* SnNb2(CP3O12)(PO4)3 (R3), (10-10) surface: r2SCAN (remark: may be polar) E_surf 0.98 J m-2